Relaxed structures from a DFT study of these cases:
- an O vacancy with 2 N in place of 2 O beside it near the interface of Al2SiO5 on GaN(0001)
- an O vacancy near the interface of Al2SiO5 on GaN(0001)

They can include metastable forms and reference structures, such as a clean host or a free molecule. Learned potentials proposed many of the starting structures, and made any amorphous part.

A periodic cell (Al30Ga75H4N77O73Si15, charge +3, net moment 1 μB), relaxed in r2SCAN:
274
Lattice="11.4785 0 0 -0.4415 11.47 0 0.5053 -0.5656 23.5528" pbc="T T T"
N 3.583 0.941 0.043
N 5.792 3.287 0.002
N 0.989 10.154 0.034
N 0.451 1.683 0.072
N 2.689 3.978 0.08
N 8.055 5.562 0.105
N 10.276 7.859 0.068
N 7.228 8.601 0.061
N 9.372 10.88 0.087
Ga 8.455 0.731 0.507
Ga 5.377 1.471 0.543
Ga 3.626 7.551 0.525
Ga 10.665 3.019 0.65
Ga 7.594 3.751 0.622
Ga 1.408 5.314 0.629
Ga 9.865 6.023 0.626
Ga 6.675 6.832 0.644
Ga 5.844 9.836 0.57
Ga 2.805 10.569 0.596
Ga 2.231 2.208 0.693
Ga 4.458 4.566 0.654
Ga 0.585 8.344 0.654
Ga 8.93 9.088 0.733
Ga -0.339 11.389 0.72
N 8.468 0.689 2.494
N 5.396 1.442 2.508
N 3.615 7.563 2.53
N 5.844 9.879 2.537
N 2.289 2.194 2.62
N 10.678 2.979 2.601
N 7.598 3.74 2.565
N 4.499 4.505 2.597
N 1.422 5.294 2.586
N 9.818 6.041 2.586
N 6.715 6.805 2.602
N 0.559 8.333 2.59
N 8.942 9.097 2.65
N 2.754 10.617 2.559
N -0.348 11.377 2.64
Ga 6.717 0.178 3.182
Ga 3.635 0.92 3.2
Ga 0.523 1.697 3.246
Ga 8.91 2.459 3.198
Ga 5.826 3.227 3.184
Ga 2.734 3.995 3.211
Ga 11.138 4.767 3.214
Ga 8.044 5.531 3.206
Ga 4.938 6.299 3.192
Ga 1.882 7.063 3.227
Ga 10.275 7.817 3.234
Ga 7.153 8.592 3.211
Ga 4.076 9.339 3.176
Ga 1.001 10.113 3.235
Ga 9.35 10.893 3.226
N 4.074 9.339 5.149
N 6.723 0.167 5.15
N 3.633 0.918 5.163
N 0.54 1.679 5.201
N 8.923 2.448 5.165
N 5.836 3.219 5.153
N 2.742 3.975 5.171
N 11.144 4.748 5.169
N 8.049 5.511 5.175
N 4.947 6.281 5.151
N 1.871 7.051 5.18
N 10.271 7.817 5.189
N 7.159 8.582 5.172
N 0.991 10.109 5.19
N 9.367 10.874 5.179
Ga 11.575 -0.108 5.824
Ga 8.487 0.663 5.794
Ga 5.391 1.435 5.773
Ga 2.314 2.191 5.805
Ga 10.697 2.963 5.777
Ga 7.599 3.722 5.777
Ga 4.508 4.502 5.77
Ga 1.433 5.263 5.786
Ga 9.825 6.028 5.775
Ga 6.706 6.792 5.766
Ga 3.641 7.558 5.792
Ga 0.561 8.329 5.82
Ga 8.929 9.084 5.796
Ga 5.829 9.85 5.79
Ga 2.758 10.605 5.813
N 5.386 1.433 7.737
N 10.71 2.949 7.742
N 4.507 4.493 7.74
N 1.438 5.254 7.743
N 9.839 6.019 7.739
N 6.704 6.777 7.731
N 3.651 7.538 7.745
N 11.566 -0.129 7.804
N 8.506 0.646 7.762
N 2.317 2.174 7.785
N 7.606 3.705 7.786
N 0.577 8.332 7.786
N 8.935 9.063 7.766
N 5.83 9.845 7.761
N 2.755 10.594 7.79
Ga 6.72 0.171 8.338
Ga 8.968 2.417 8.331
Ga 5.793 3.21 8.335
Ga 11.162 4.732 8.337
Ga 8.059 5.54 8.276
Ga 3.648 0.894 8.41
Ga 0.539 1.66 8.372
Ga 2.75 3.979 8.368
Ga 4.946 6.266 8.398
Ga 1.899 7.034 8.378
Ga 10.29 7.808 8.362
Ga 7.159 8.554 8.357
Ga 4.066 9.3 8.415
Ga 9.359 10.826 8.436
Ga 1.001 10.11 8.457
N 6.72 0.201 10.275
N 0.517 1.646 10.343
N 2.75 3.971 10.342
N 11.172 4.71 10.302
N 8.075 5.518 10.265
N 1.917 7.016 10.321
N 10.328 7.779 10.322
N 7.146 8.516 10.314
N 3.666 0.894 10.402
N 8.967 2.435 10.363
N 5.814 3.227 10.361
N 4.954 6.233 10.375
N 4.069 9.26 10.379
Ga 7.611 3.724 10.527
N 0.999 10.133 10.486
N 9.314 10.802 10.455
Ga 9.857 6.001 10.814
Ga 5.841 9.842 10.832
Ga 2.296 2.175 10.857
Ga 1.444 5.262 10.917
Ga 6.712 6.74 10.914
Ga 0.616 8.289 10.936
Ga 11.516 -0.11 11.028
Ga 8.437 0.659 10.976
Ga 5.426 1.421 10.978
Ga 10.735 2.956 10.951
Ga 4.482 4.497 11.029
Ga 8.912 8.953 11.021
Ga 3.646 7.491 11.124
Ga 2.827 10.563 11.103
H 8.893 8.399 12.469
O 6.008 10.32 12.557
O 2.236 2.12 12.727
O 9.763 5.557 12.679
O 6.846 6.286 12.748
O 1.078 8.155 12.746
O 1.173 5.404 12.825
O 11.172 0.331 12.899
O 8.354 1.035 12.868
O 5.488 1.761 12.894
O 11.082 3.077 12.862
O 4.19 4.153 12.89
O 3.605 7.01 12.917
O 3.329 10.439 12.871
Al 11.159 4.738 13.43
Al 0.658 1.753 13.519
Al 3.84 2.256 13.572
Al 8.288 5.669 13.584
Al 2.119 6.623 13.741
Al 9.633 0.158 13.839
Al 6.955 1.498 13.859
O 8.219 10.081 13.902
Si 6.566 10.077 13.988
Si 0.607 8.775 14.17
O 10.536 8.976 14.304
Si 4.24 4.796 14.415
Al 6.309 7.06 14.356
Si 2.94 10.787 14.375
O 3.439 0.899 14.608
O 1.487 10.05 14.582
O 8.163 7.052 14.685
O 6.054 8.73 14.674
N 8.333 4.149 14.833
Al 8.926 8.673 14.794
O 6.65 -0.037 14.906
O 5.479 5.657 14.903
N 7.573 3.01 15.01
O 1.026 7.4 15.021
O 4.13 3.26 15.07
O 10.887 5.158 15.145
O 2.868 5.455 15.064
O 0.748 1.713 15.194
O 9.576 0.824 15.392
O 3.783 10.382 15.8
Si 9.577 4.677 16.053
O 8.711 9.324 16.326
Al 11.488 6.779 16.45
O 5.654 1.661 16.501
Al 5.798 -0.283 16.574
Al 1.298 1.165 16.686
Al 3.997 2.431 16.674
Si 6.976 2.674 16.676
O 10.004 3.357 16.898
Al 2.676 5.012 16.939
O 9.608 6.099 16.925
O 0.944 10.855 16.948
Al 9.615 1.285 17.013
O 1.593 3.537 17.051
O 6.775 4.141 17.225
O 11.216 8.329 17.212
O 2.975 1.149 17.269
O 1.388 6.2 17.396
Al 2.809 10.751 17.36
O 7.939 1.678 17.536
O 4.057 3.964 17.584
O 3.845 6.656 17.641
O 6.664 6.871 17.611
O 6.624 10.241 17.609
Al 11.574 3.334 17.837
Si 8.224 9.75 17.751
O 11.336 1.471 17.939
Si 0.493 9.561 17.867
O 2.111 9.116 18.069
O 4.376 10.986 18.145
O 9.473 -0.268 18.165
Al 8.337 6.77 18.218
Si 5.284 6.975 18.437
Al 2.385 7.366 18.401
Al 5.572 4.167 18.55
O 8.445 8.489 18.735
O 5.012 8.408 19.149
O 6.003 2.645 19.196
O 11.185 4.234 19.245
Al 5.535 10.136 19.166
O 11.303 10.202 19.158
Al 10.805 0.146 19.287
O 8.705 5.392 19.302
Al 7.442 1.772 19.433
O 5.384 5.669 19.481
O 9.045 2.648 19.59
Si 9.637 4.198 19.775
O 7.221 0.049 19.933
O 2.053 7.005 20.008
O 10.643 0.943 20.899
O 5.367 10.057 21.037
O 1.69 -0.339 21.294
O 1.393 2.598 21.306
O 2.342 4.742 21.276
O 9.389 7.285 21.299
O 6.343 7.513 21.324
O 2.918 9.108 21.335
O 7.503 2.006 21.351
O 4.636 2.587 21.425
O 10.049 3.9 21.378
O 6.585 4.433 21.407
O 8.058 9.825 21.366
Al 9.356 2.192 21.526
Al 5.63 5.903 21.473
O 0.331 6.065 21.483
Si 2.384 6.377 21.461
O 4.026 6.731 21.466
Al 4.586 8.491 21.539
O 0.215 8.676 21.451
Si 6.783 10.786 21.479
Al 0.442 4.259 21.585
Al 7.927 8.113 21.724
Al 0.795 1.027 21.776
Si 6.186 2.939 21.808
Al 3.053 3.218 21.781
Si 1.501 9.627 21.808
Si 10.875 7.338 21.866
H 4.055 0.374 22.574
H 8.548 5 22.638
H 9.878 10.229 22.621
N 7.178 -0.331 23.251
N 9.428 1.947 23.423
N 2.313 6.536 23.362
N 11.68 4.187 23.523
N 5.463 5.723 23.514
N 4.624 8.761 23.489

A periodic cell (Al30Ga75H4N77O73Si15, charge +4), relaxed in r2SCAN:
274
Lattice="11.4785 0 0 -0.4415 11.47 0 0.5053 -0.5656 23.5528" pbc="T T T"
N 3.583 0.937 0.043
N 5.788 3.287 0.015
N 0.988 10.15 0.036
N 0.45 1.681 0.081
N 2.69 3.974 0.073
N 8.048 5.558 0.118
N 10.275 7.854 0.067
N 7.228 8.596 0.068
N 9.371 10.875 0.094
Ga 8.454 0.723 0.521
Ga 5.373 1.465 0.549
Ga 3.623 7.545 0.527
Ga 10.664 3.021 0.649
Ga 7.591 3.75 0.638
Ga 1.404 5.309 0.618
Ga 9.865 6.016 0.621
Ga 5.844 9.83 0.578
Ga 2.803 10.565 0.598
Ga 2.231 2.205 0.692
Ga 4.451 4.566 0.661
Ga 6.673 6.829 0.652
Ga 0.585 8.338 0.651
Ga 8.931 9.083 0.739
Ga -0.341 11.384 0.722
N 8.462 0.682 2.504
N 5.391 1.436 2.514
N 3.611 7.556 2.531
N 5.84 9.873 2.543
N 2.285 2.189 2.619
N 10.671 2.976 2.601
N 7.591 3.736 2.577
N 4.493 4.502 2.602
N 1.416 5.289 2.578
N 9.813 6.035 2.584
N 6.709 6.801 2.608
N 0.555 8.326 2.589
N 2.75 10.611 2.561
N -0.355 11.369 2.641
N 8.938 9.09 2.656
Ga 6.71 0.172 3.186
Ga 3.628 0.914 3.199
Ga 0.517 1.691 3.237
Ga 8.906 2.453 3.197
Ga 5.818 3.221 3.186
Ga 2.725 3.99 3.204
Ga 11.133 4.763 3.208
Ga 8.04 5.528 3.206
Ga 4.933 6.296 3.194
Ga 1.877 7.056 3.222
Ga 10.271 7.81 3.232
Ga 7.149 8.586 3.213
Ga 4.071 9.332 3.174
Ga 0.995 10.105 3.229
Ga 9.345 10.886 3.228
N 4.068 9.33 5.149
N 6.713 0.158 5.159
N 3.622 0.909 5.166
N 0.528 1.67 5.193
N 8.914 2.439 5.166
N 5.825 3.211 5.158
N 2.731 3.969 5.165
N 11.136 4.741 5.167
N 8.041 5.507 5.178
N 4.94 6.277 5.155
N 1.866 7.045 5.179
N 10.264 7.809 5.191
N 7.15 8.575 5.178
N 0.982 10.099 5.185
N 9.357 10.865 5.185
Ga 11.568 -0.117 5.813
Ga 8.478 0.656 5.791
Ga 5.379 1.427 5.77
Ga 2.298 2.185 5.788
Ga 10.689 2.956 5.765
Ga 7.592 3.717 5.765
Ga 4.495 4.497 5.757
Ga 1.425 5.257 5.778
Ga 9.819 6.02 5.77
Ga 6.698 6.787 5.769
Ga 3.634 7.552 5.791
Ga 0.554 8.321 5.813
Ga 8.919 9.073 5.792
Ga 5.819 9.84 5.79
Ga 2.747 10.59 5.801
N 5.367 1.423 7.746
N 10.697 2.94 7.733
N 4.489 4.491 7.728
N 1.432 5.247 7.739
N 9.833 6.008 7.739
N 6.695 6.771 7.744
N 11.558 -0.142 7.798
N 8.491 0.637 7.77
N 2.29 2.168 7.769
N 7.597 3.701 7.778
N 3.645 7.533 7.751
N 0.57 8.322 7.784
N 8.919 9.048 7.77
N 5.818 9.833 7.772
N 2.74 10.569 7.781
Ga 6.705 0.157 8.326
Ga 8.956 2.416 8.314
Ga 5.783 3.217 8.297
Ga 11.159 4.718 8.321
Ga 8.053 5.531 8.267
Ga 10.284 7.798 8.347
Ga 3.604 0.876 8.368
Ga 0.516 1.649 8.36
Ga 2.737 3.965 8.354
Ga 4.934 6.255 8.394
Ga 1.892 7.024 8.371
Ga 7.146 8.547 8.365
Ga 4.054 9.292 8.42
Ga 9.353 10.811 8.415
Ga 0.987 10.097 8.454
N 6.691 0.194 10.293
N 0.477 1.629 10.336
N 5.796 3.242 10.324
N 2.737 3.946 10.332
N 11.176 4.694 10.292
N 8.077 5.507 10.268
N 1.919 7.005 10.319
N 10.326 7.77 10.31
N 3.592 0.863 10.352
N 8.953 2.437 10.357
N 4.946 6.216 10.378
N 7.123 8.519 10.351
N 4.065 9.257 10.406
N 9.303 10.78 10.434
Ga 7.593 3.716 10.526
N 0.981 10.119 10.498
Ga 5.333 1.451 10.809
Ga 2.25 2.157 10.843
Ga 9.87 5.989 10.777
Ga 5.825 9.847 10.842
Ga 8.453 0.658 10.911
Ga 1.447 5.25 10.901
Ga 6.703 6.719 10.902
Ga 0.613 8.271 10.934
Ga 11.494 -0.124 11.027
Ga 10.72 2.952 10.951
Ga 4.458 4.481 11.025
Ga 8.918 8.937 11.011
Ga 3.643 7.474 11.129
Ga 2.801 10.548 11.123
H 8.905 8.383 12.461
O 5.288 1.629 12.741
O 2.157 2.069 12.714
O 9.845 5.587 12.663
O 6.88 6.23 12.74
O 1.107 8.128 12.74
O 6.024 10.412 12.66
O 8.254 0.927 12.828
O 1.227 5.373 12.818
O 11.087 0.311 12.906
O 11.041 3.073 12.877
O 4.151 4.088 12.882
O 3.651 6.974 12.922
O 3.337 10.37 12.899
Al 6.578 0.673 13.327
Al 11.214 4.733 13.428
Al 0.589 1.721 13.538
Al 3.75 2.203 13.55
Al 8.381 5.749 13.53
Al 2.17 6.585 13.748
Al 9.541 0.136 13.835
O 8.197 9.958 13.955
Si 6.566 9.862 14.081
Si 0.635 8.73 14.165
Al 6.293 6.899 14.346
O 10.554 8.839 14.312
Si 4.228 4.698 14.416
Si 2.912 10.74 14.399
O 3.401 0.849 14.592
O 5.92 8.542 14.609
O 1.444 10.042 14.594
O 8.148 7.024 14.714
O 6.595 -0.236 14.924
N 8.402 4.295 14.913
O 5.497 5.507 14.907
Al 8.976 8.6 14.871
N 7.641 3.31 15.027
O 1.121 7.393 15.031
O 4.11 3.173 15.058
O 10.954 5.192 15.137
O 2.877 5.39 15.073
O 0.727 1.718 15.211
O 9.534 0.824 15.378
O 3.768 10.362 15.824
Si 9.714 4.792 16.139
O 8.701 9.287 16.368
O 5.766 1.638 16.451
Al 0.1 6.856 16.472
Al 5.806 -0.305 16.604
Al 1.379 1.31 16.716
Al 4.133 2.419 16.686
Si 7.069 2.661 16.679
Al 2.672 4.966 16.949
Al 9.666 1.183 17.02
O 10.051 3.467 16.971
O 9.717 6.221 16.956
O 0.994 10.951 17
O 1.576 3.465 17.119
O 6.774 4.13 17.189
O 11.281 8.416 17.168
O 3.067 1.188 17.265
O 1.427 6.191 17.415
Al 2.83 10.791 17.38
O 8.031 1.687 17.54
O 4.08 3.964 17.563
O 3.887 6.67 17.629
O 6.714 6.879 17.613
O 6.641 10.235 17.626
Si 8.231 9.737 17.794
Al 11.563 3.327 17.944
Si 0.545 9.626 17.876
O 11.319 1.477 17.97
O 2.149 9.146 18.076
O 9.504 -0.299 18.18
O 4.402 11.004 18.162
Al 8.372 6.801 18.262
Si 5.321 6.98 18.43
Al 2.443 7.388 18.407
Al 5.591 4.168 18.542
O 8.465 8.5 18.795
O 6.018 2.615 19.117
O 5.04 8.412 19.138
Al 5.548 10.139 19.19
O 11.328 10.21 19.177
Al 10.822 0.143 19.324
O 8.733 5.385 19.278
O 11.218 4.216 19.374
Al 7.454 1.768 19.456
O 5.415 5.669 19.467
O 9.046 2.655 19.619
Si 9.629 4.197 19.827
O 7.241 0.04 19.941
O 2.065 7.012 20
O 10.64 0.947 20.923
O 5.373 10.055 21.048
O 1.693 -0.337 21.301
O 1.4 2.591 21.297
O 2.345 4.74 21.258
O 9.391 7.273 21.297
O 6.348 7.51 21.326
O 2.922 9.11 21.336
O 7.488 2.004 21.356
O 4.646 2.601 21.402
O 10.002 3.913 21.43
O 6.59 4.429 21.398
O 8.066 9.82 21.38
Al 0.439 4.259 21.548
Al 5.634 5.901 21.483
O 0.343 6.071 21.48
Si 2.383 6.375 21.454
O 4.03 6.728 21.458
O 0.213 8.679 21.451
Si 6.791 10.78 21.496
Al 9.345 2.191 21.557
Al 4.587 8.489 21.557
Al 7.932 8.106 21.735
Al 0.801 1.028 21.789
Si 6.183 2.944 21.831
Al 3.056 3.218 21.774
Si 1.503 9.626 21.811
Si 10.878 7.338 21.867
H 4.055 0.367 22.574
H 9.873 10.227 22.628
H 8.541 4.99 22.651
N 7.179 -0.334 23.261
N 9.418 1.941 23.442
N 2.316 6.532 23.356
N 11.679 4.183 23.507
N 5.463 5.719 23.514
N 4.624 8.757 23.497

A periodic cell (Al30Ga75H4N77O73Si15, charge +4), relaxed in r2SCAN:
274
Lattice="11.4785 0 0 -0.4415 11.47 0 0.5053 -0.5656 23.5528" pbc="T T T"
N 3.59 0.935 0.034
N 5.799 3.286 0.008
N 0.986 10.149 0.031
N 0.465 1.676 0.079
N 2.72 3.963 0.054
N 8.064 5.556 0.103
N 10.278 7.851 0.069
N 7.23 8.598 0.061
N 9.373 10.876 0.087
Ga 8.458 0.725 0.509
Ga 3.627 7.541 0.534
Ga 5.377 1.464 0.55
Ga 7.609 3.75 0.633
Ga 1.426 5.298 0.621
Ga 9.878 6.014 0.626
Ga 6.686 6.829 0.648
Ga 5.841 9.823 0.58
Ga 2.802 10.562 0.597
Ga 2.243 2.204 0.691
Ga 10.674 3.01 0.651
Ga 4.465 4.568 0.668
Ga 0.588 8.336 0.655
Ga 8.933 9.084 0.735
Ga -0.338 11.383 0.723
N 8.468 0.688 2.493
N 5.398 1.442 2.509
N 3.62 7.557 2.534
N 5.845 9.877 2.542
N 2.295 2.192 2.617
N 10.68 2.975 2.601
N 7.601 3.739 2.57
N 4.504 4.503 2.602
N 1.431 5.284 2.579
N 9.824 6.036 2.585
N 6.72 6.803 2.605
N 0.562 8.33 2.591
N 2.755 10.617 2.558
N -0.348 11.374 2.641
N 8.945 9.095 2.652
Ga 6.718 0.178 3.183
Ga 3.638 0.918 3.204
Ga 0.529 1.695 3.242
Ga 8.913 2.455 3.2
Ga 5.83 3.224 3.191
Ga 2.74 3.99 3.214
Ga 11.144 4.762 3.21
Ga 8.049 5.529 3.207
Ga 4.943 6.297 3.197
Ga 1.885 7.056 3.221
Ga 10.277 7.814 3.232
Ga 7.155 8.591 3.212
Ga 4.074 9.337 3.176
Ga 1.003 10.111 3.233
Ga 9.351 10.894 3.225
N 4.071 9.341 5.149
N 6.721 0.171 5.151
N 3.636 0.92 5.167
N 0.543 1.681 5.198
N 8.921 2.448 5.165
N 5.837 3.218 5.157
N 2.747 3.973 5.171
N 11.145 4.745 5.168
N 8.049 5.511 5.176
N 4.947 6.28 5.155
N 1.873 7.05 5.174
N 10.271 7.817 5.191
N 7.157 8.585 5.176
N 0.992 10.112 5.188
N 9.364 10.881 5.181
Ga 11.577 -0.105 5.816
Ga 8.481 0.668 5.797
Ga 5.392 1.437 5.783
Ga 2.314 2.191 5.805
Ga 10.695 2.959 5.772
Ga 7.599 3.723 5.779
Ga 4.51 4.499 5.773
Ga 1.437 5.262 5.776
Ga 9.825 6.024 5.77
Ga 6.706 6.792 5.762
Ga 3.641 7.559 5.787
Ga 0.567 8.331 5.807
Ga 8.929 9.091 5.782
Ga 5.823 9.857 5.786
Ga 2.757 10.608 5.812
N 10.7 2.942 7.739
N 4.508 4.491 7.746
N 1.443 5.253 7.73
N 9.836 6.016 7.744
N 6.7 6.782 7.731
N 3.648 7.543 7.743
N 11.567 -0.122 7.8
N 8.492 0.657 7.773
N 5.387 1.438 7.751
N 2.313 2.178 7.786
N 7.602 3.713 7.788
N 0.584 8.339 7.774
N 8.934 9.079 7.76
N 5.819 9.857 7.758
N 2.753 10.601 7.792
Ga 8.956 2.429 8.344
Ga 11.173 4.72 8.309
Ga 8.047 5.54 8.276
Ga 10.296 7.817 8.311
Ga 7.148 8.569 8.317
Ga 6.71 0.173 8.362
Ga 3.645 0.901 8.414
Ga 0.537 1.665 8.372
Ga 5.799 3.214 8.35
Ga 2.749 3.98 8.368
Ga 4.938 6.266 8.387
Ga 1.897 7.03 8.367
Ga 4.059 9.304 8.414
Ga 9.359 10.852 8.41
Ga 1 10.118 8.45
N 6.704 0.196 10.315
N 0.509 1.651 10.347
N 2.744 3.973 10.342
N 11.188 4.692 10.276
N 8.062 5.54 10.285
N 1.902 7.009 10.308
N 10.323 7.795 10.283
N 7.145 8.545 10.278
N 3.658 0.904 10.406
N 8.95 2.445 10.382
N 5.819 3.233 10.382
N 4.937 6.234 10.37
N 4.061 9.263 10.382
N 0.993 10.145 10.486
N 9.311 10.83 10.458
Ga 7.608 3.745 10.593
Ga 9.889 5.981 10.701
Ga 8.914 8.987 10.84
Ga 2.287 2.181 10.863
Ga 1.444 5.26 10.934
Ga 6.67 6.782 10.873
Ga 0.619 8.297 10.911
Ga 5.825 9.843 10.857
Ga 11.519 -0.095 11.04
Ga 8.418 0.676 11.006
Ga 5.412 1.431 10.998
Ga 10.723 2.955 10.952
Ga 4.472 4.493 11.026
Ga 3.625 7.495 11.117
Ga 2.823 10.575 11.104
H 8.99 8.39 12.419
O 9.854 5.778 12.631
O 6.048 10.143 12.61
O 2.206 2.128 12.735
O 6.959 6.732 12.732
O 1.038 8.133 12.714
O 1.166 5.362 12.846
O 11.13 0.365 12.901
O 8.295 1.008 12.906
O 5.456 1.722 12.925
O 11.028 3.117 12.86
O 4.192 4.136 12.882
O 3.574 6.997 12.889
O 3.361 10.504 12.868
Al 8.657 6.909 13.102
Al 11.094 4.783 13.43
Al 0.617 1.794 13.518
Al 3.81 2.246 13.583
Al 2.134 6.569 13.746
Al 9.605 0.194 13.867
Al 6.885 1.404 13.927
O 8.241 10.066 13.973
Si 0.62 8.741 14.148
Si 6.573 9.993 14.065
O 10.545 8.961 14.297
Si 4.289 4.777 14.403
Si 2.934 10.792 14.377
Al 6.441 7.041 14.466
O 1.499 10.018 14.535
O 3.391 0.906 14.646
O 5.575 5.606 14.808
O 8.306 7.25 14.769
O 6.616 -0.111 14.946
N 8.372 3.722 14.883
O 6.087 8.694 14.853
O 1.015 7.355 14.993
O 4.141 3.249 15.07
O 2.937 5.467 15.065
Al 9.023 8.862 15.053
O 0.714 1.714 15.192
N 7.563 2.83 15.2
O 10.806 5.135 15.159
O 9.576 0.834 15.433
O 3.749 10.364 15.806
Si 9.509 4.618 16.098
Al 11.469 6.698 16.412
O 5.557 1.594 16.539
O 8.852 9.618 16.505
Al 5.75 -0.319 16.611
Al 1.232 1.049 16.645
Al 3.883 2.39 16.658
O 10.043 3.317 16.934
Al 2.703 5.018 16.923
O 9.534 6.048 16.948
O 0.878 10.759 16.878
Si 6.808 2.611 17.018
O 1.64 3.543 17.008
Al 9.623 1.301 17.061
O 6.753 4.216 17.131
O 11.161 8.249 17.162
O 2.884 1.088 17.286
O 1.383 6.175 17.372
Al 2.754 10.7 17.359
O 7.95 1.599 17.581
O 4.052 3.933 17.584
O 3.839 6.638 17.635
O 6.647 6.881 17.617
O 6.598 10.238 17.696
Al 11.64 3.307 17.825
Si 0.432 9.487 17.824
O 11.369 1.43 17.944
Si 8.209 9.822 17.92
O 2.055 9.066 18.042
O 4.309 10.937 18.166
Al 8.318 6.741 18.253
O 9.411 -0.2 18.388
Si 5.265 6.991 18.444
Al 2.363 7.334 18.392
Al 5.565 4.248 18.482
O 6.152 2.621 18.824
O 8.419 8.464 18.769
O 11.266 10.143 19.116
O 11.226 4.214 19.231
O 4.965 8.4 19.171
Al 5.469 10.129 19.209
Al 10.855 0.136 19.341
O 8.712 5.357 19.324
Al 7.517 1.721 19.454
O 5.374 5.678 19.482
O 9.098 2.623 19.588
Si 9.681 4.179 19.767
O 7.135 0.061 19.992
O 2.056 6.983 20.001
O 10.68 0.947 20.937
O 5.335 10.032 21.072
O 1.68 -0.358 21.269
O 7.51 2.061 21.313
O 1.441 2.581 21.298
O 4.699 2.634 21.311
O 2.35 4.734 21.276
O 9.388 7.269 21.302
O 6.34 7.509 21.325
O 2.903 9.078 21.339
O 10.087 3.892 21.372
O 6.601 4.449 21.381
O 0.201 8.669 21.447
O 8.036 9.817 21.355
Al 9.39 2.195 21.535
Al 5.63 5.905 21.492
O 0.346 6.059 21.491
Si 2.377 6.371 21.463
O 4.023 6.715 21.473
Si 6.752 10.761 21.506
Al 0.474 4.247 21.587
Al 4.57 8.469 21.558
Al 7.926 8.104 21.723
Al 0.831 1.025 21.79
Si 6.213 2.971 21.841
Al 3.096 3.215 21.751
Si 1.491 9.613 21.806
Si 10.874 7.327 21.869
H 4.063 0.355 22.565
H 8.559 4.998 22.636
H 9.885 10.228 22.621
N 7.175 -0.334 23.26
N 9.428 1.943 23.424
N 2.317 6.526 23.367
N 11.695 4.173 23.522
N 5.473 5.718 23.517
N 4.62 8.75 23.5
